{"compound": "Re3V3Pt2", "space_group": "P-6m2", "method": "DFT-LDA", "electronic density of states near the Fermi level (within about 0.2 eV) [states/eV per atom]": 1.159}